Formula  Space group  Method  Largest on-site spin moment [μB]
Sr2TiCrO6  P4/mmm  DFT-HSE06  1.788